DFT results

Within r2SCAN-D4//ωB97X-D3(BJ), the gas-phase dissociative ionization e⁻ + HNsBu2 → CH3CH2CH(CH3)NHC(CH3)CH2CH3 + H⁺ + 2 e⁻ (parent molecule: di-sec-butylamine) is found to have a thermochemical threshold energy at 0 K of 17.17 eV.
Within LAK with a full core hole on r2SCAN geometries, an O atom (neighbours Zn at 1.99 Å (which has 4 O), In at 2.20 Å (5 O), In at 2.21 Å (6 O), In at 2.28 Å (6 O)) in amorphous In-Ga-Zn oxide (In:Ga:Zn = 4:2:3) (defect-free, quenched sample 4, 1 eV broadening, energy scale calibrated to ZnO's measured peak) (remark: not checked against measurements; a learned potential made the glass) is found to have a peak cross-section of the O K-edge absorption (1st of 3 peaks) of 0.88 Mb, a peak cross-section of the O K-edge absorption (2nd of 3 peaks) of 1.02 Mb and a peak cross-section of the O K-edge absorption (3rd of 3 peaks) of 0.52 Mb.
Within PBEsol on r2SCAN geometries, the model's 5 O atoms bonded to two Mo and one Si in the amorphous SiO2 in a stack of Mo(110)–amorphous SiO2–Mo(110) junction with O added at an areal density of 1.8 nm⁻² (remark: atoms' shifts narrowly missed their lab check; one small model of the interface; the stack has a lower, rebuilt form; the shift's zero is unsure by a few tenths of an eV) is found to have a mean initial-state O 1s binding-energy shift (relative to the mean line 3 to 5.5 Å from the metal in the amorphous SiO2) of 0.31 eV, a lowest initial-state O 1s binding-energy shift (relative to the mean line 3 to 5.5 Å from the metal in the amorphous SiO2) of 0.08 eV and a highest initial-state O 1s binding-energy shift (relative to the mean line 3 to 5.5 Å from the metal in the amorphous SiO2) of 0.40 eV.
A surface Ru atom (bonded to 9 Ru, and to O of the adsorbate; 0.1 Å above the adsorbate-free surface's top heavy atom; one of 4 alike) beside reacted O2 (split into 2 × O (on Ru)) on clean (0001) surface of ruthenium (coverage 0.99 × 10¹⁴ cm⁻²) was studied in r2SCAN ΔSCF on r2SCAN+rVV10 geometries (remark: other products may be lower), where its core-level Ru 3d5/2 binding energy (from the Fermi level, calibrated to one measured line) equals 279.97 eV, its core-level Ru 3d5/2 binding-energy shift (relative to the substrate's own line) equals -0.03 eV, its initial-state part of the Ru 3d5/2 shift (relative to the substrate's own line) equals 0.06 eV and its final-state (screening) part of the Ru 3d5/2 shift (relative to the substrate's own line) equals -0.09 eV.
Within r2SCAN-D4//PBE0-D3(BJ), the gas-phase reaction MoOBr3 → MoOBr2 + Br is found to have a bond dissociation enthalpy at 298 K of 291.4 kJ/mol.
Within rev-vdW-DF2, an adlayer of Cp on Mo(111) (periodic surface cell of 1.55 square nanometres) (remark: not checked against measurements; at best metastable in rev-vdW-DF2; a forced packing, past saturation) is found to have a mean formation energy per adsorbate (5.8 per nm², against CH4(g) and H2(g)) of 5.31 eV.
Within transition-state theory on r2SCAN+rVV10, the reaction SiH2Cl* → SiHCl* + H* (decomposition of an adsorbed fragment; the group's H moves to a surface Si atom that is three or more bonds from its site, and its Si atom bonds to a surface Si atom that is two bonds from its site) at the two atoms of one dimer (Si-SiH2Cl and Si-Cl) on otherwise uncovered Si(001)-2×1 surface, one P atom buried just below the reacting site (2.36 nm² simulation cell) (remark: this method missed its lab check on barriers; a bare dimer is flat rather than buckled in some state; a spin crossing wasn't calculated; its electronic state is in doubt) is found to have a log10 of the rate constant of crossing the barrier in s⁻¹ (400 °C) of 7.3, a log10 of the rate constant of crossing the barrier in s⁻¹ (600 °C) of 8.6, a log10 of the rate constant of crossing the barrier in s⁻¹ (800 °C) of 9.4 and a log10 of the rate constant of crossing the barrier in s⁻¹ (1000 °C) of 9.9.
a shorted capacitor of polar (Pca21) Hf0.5Zr0.5O2 (001) between Mo(110) electrodes (8 cation planes thick, ordered alloy, bcc Mo strained to fit the film, abrupt single-domain model, polarization counted from cubic fluorite, with 1/6 O removed for each outermost cation at its top interface, polarized toward the top interface) was studied in PBEsol on r2SCAN+rVV10 geometries (remark: not checked against measurements), where its shift of the top interface's electron barrier from the stoichiometric interface's equals 0.09 eV.
an isolated pair of neutral F and Y atoms (lowest electronic state found, the interaction energy over the bare nuclei's repulsion) was studied in scalar-relativistic r2SCAN (remark: not checked against measurements), where its screening function (1.6 Å apart) equals -0.00148.
Within r2SCAN, an H atom (neighbours Zn at 1.58 Å (which has 3 O), In at 2.14 Å (5 O); nearest O at 2.38 and 2.67 Å) at an O vacancy holding one H (charge -1; as H on metal; the missing O was bonded to 1 In and 2 Zn; nearest metals Zn at 1.6 Å, Zn at 1.9 Å, In at 2.0 Å, Zn at 3.0 Å and Zn at 3.1 Å) in In-Ga-Zn oxide (amorphous, 1:1:2 metal atomic ratio) (remark: such values missed their lab check, which had only other elements; a learned potential made the glass; it may ionize in a larger cell; metals trap two of the electrons, and in HSE06 such forms are almost never as stable as charge +1) is found to have a quadrupole coupling C_Q of ²H of 0.075 MHz and a field-gradient asymmetry η of 0.06.
Mo(CO)6 adsorbed on a full inhibitor layer of benzotriazole (bound by benzotriazole + OH* → C6H4N3* + H2O; 3.6 per nm²) on non-crystalline Al2O3 with 7.2 surface OH groups per square nanometer (1.11 nm² periodic slab model) was studied in ωB97M-V//r2SCAN+rVV10 (remark: not checked against measurements; one patch of a glass that a learned potential made; the slab has a lower form), where its molecular adsorption energy (negative if bound) equals -0.67 eV.
Within r2SCAN+rVV10, a C atom (in C8H10O2Ru; bonded to 3 C and Ru; one of 2 alike) of reacted tricarbonyl(2,3-dimethylbutadiene)ruthenium (split into C8H10O2Ru (on Al and Ru) and CO (on Ru)) on clean RuAl(110) slab (coverage 1.00 × 10¹⁴ cm⁻²) (remark: other products may be lower) is found to have a shortest bond length C-C of 1.41 Å, a longest bond length C-C of 1.50 Å, a bond length C-Ru of 2.21 Å and a height above the adsorbate-free surface's top heavy atom of 4.2 Å.
Within PBEsol ΔSCF on HSE06 geometries, a Si atom (bonded to 4 O at 1.53 to 1.69 Å; 1.5 Å from the defect's centre; 4.0 Å into the amorphous SiO2 from the interface) at an O dangling bond (backed by one Si) (charge -1; 5.5 Å into the amorphous SiO2 from the interface) in a stack of (001)Si/SiO2 structure (model no. 3) (remark: atoms' shifts narrowly missed their lab check; one small model of the interface; the frozen core made Si's shifts 12% too large in test molecules) is found to have a core-level Si 2p binding-energy shift (relative to the same atom without the defect) of -2.59 eV, an initial-state part of the Si 2p shift (relative to the same atom without the defect) of -2.50 eV and a final-state (screening) part of the Si 2p shift (relative to the same atom without the defect) of -0.09 eV.
Ni on Ga's site in zinc-blende GaAs (F-43m) (net spin 3 μB at charge 0 and 2 μB at charge -1) was studied in HSE06, where its mass-weighted displacement ΔQ between the charge states (0/-1) equals 2.90 amu^½ Å and its largest displacement of an atom between the charge states (0/-1) equals 0.16 Å.
the post-reactive complex for CH3CH2OH + Si(O)(OSiH3)3 → CH2CH2OH + Si(OH)(OSiH3)3 (gas phase) (doublet; second reactant: a molecular model of a non-bridging oxygen, which is an Si-O radical; surface modeled: silica) was studied in r2SCAN-D4//ωB97X-D3(BJ) (remark: not checked against measurements), where its enthalpy at 298 K relative to the separated reactants equals -122.6 kJ/mol.
Within ωB97M-V without VV10//ωB97X-D3(BJ), gaseous IrFCl3 (name: trichlorofluoroiridium) (remark: not checked against measurements) is found to have a mean static electronic polarizability of 14.0 Å³.
Within r2SCAN+rVV10//rev-vdW-DF2, the surface dissociation step CH3NH2* + * → CH3NH* + H* on Co/Si-terminated CoSi2(110) (remark: the same calculation in rev-vdW-DF2 missed its lab check) is found to have an activation barrier from the adsorbed reactant of 0.85 eV and an energy of the transition state relative to the gas-phase reactant of -0.49 eV.
an O vacancy near the amorphous Al2O3/β-Ga2O3(-201) interface (5.0 Å into the amorphous Al2O3 from interface 1, total charge +1, reaction: H in the O vacancy → the vacancy + H on a nearby anion) was studied in r2SCAN (remark: one path at one site in one model; the reactants have a lower arrangement; not checked against measurements), where its forward barrier equals 2.71 eV and its reaction energy (final less initial state) equals 2.21 eV.
An O atom (bonded to 2 In and 1 Ga; 3.82 Å from the defect) at an O vacancy holding one H (charge -1; as H on metal; the missing O was bonded to 1 In and 2 Ga; nearest metals Ga at 1.9 Å, In at 2.5 Å, Ga at 2.7 Å, In at 3.0 Å and In at 3.6 Å) in In-Ga-Zn oxide (amorphous, 1:2:1 metal atomic ratio) was studied in HSE06 on r2SCAN geometries (remark: such values missed their lab check; a learned potential made the glass; metals trap two of the electrons, and in HSE06 such forms are almost never as stable as charge +1; includes a lasting rearrangement of the glass), where its quadrupole coupling C_Q of ¹⁷O equals 5.62 MHz.
Within RPBE//r2SCAN+rVV10, Si0.5Ge0.5(100)-(2×1) precovered with 1 ML Cl (one per dimer atom), after adsorptive uptake of 19.6 O/nm² (in-plane supercell area: 1.23 nm2) (remark: a rebuilt layer, which a real surface needn't reach; one random arrangement of the alloy; r2SCAN+rVV10 missed its lab check on level shifts) is found to have a shift of the vacuum level from the unmodified surface (against the potential deep in the slab) of -0.45 eV.
a shorted metal-ferroelectric-metal structure of Pca2_1 Hf0.5Zr0.5O2(001) with Ir(110) as top and bottom electrodes (8 cation planes thick, ordered alloy, fcc Ir strained to fit the film, abrupt single-domain model, polarization counted from cubic fluorite, polarized from bottom to top, with one O vacancy in the outermost layer at the bottom interface, one per 79 Å², neutral cell) was studied in r2SCAN+rVV10 (remark: not checked against measurements), where its vacancy formation energy (relative to O2 at 0 K, uncorrected) equals 3.41 eV, its number of electrons that the defect gives the bottom electrode's own atoms (Bader) equals 0.83 and its number of electrons that the defect gives the top electrode's own atoms (Bader) equals 0.02.
a parallel bilayer of MoS2 in AbA BcB stacking (at +2% biaxial strain, sites lettered from the bottom, anions in capitals) was studied in optB86b-vdW (remark: not checked against measurements), where its valence band maximum relative to the vacuum above equals -5.586 eV and its conduction band minimum relative to the vacuum above equals -4.737 eV.
Within rev-vdW-DF2, the dissociation of adsorbed W(CH3C(CH2)(CH3)N)((CH3)3CN) into W((CH3)3CN)* and CH3C(CH2)(CH3)N* on W(110) (remark: this method puts whole depositions too far uphill; a ligand is bound by another atom than usual; a bond is so stretched that an adsorbate may be little more than its pieces) is found to have a reaction energy (each species adsorbed separately) of -0.15 eV.
Within RPBE//rev-vdW-DF2, the reaction TaNI3* + H* → TaNI2* + HI* on N-terminated ε-TaN(10-11) (remark: the barrier may be too low, as DFT didn't follow the whole path; the saddle is mainly another motion than the bond's breaking) is found to have an activation barrier from the separately adsorbed reactants of 2.18 eV.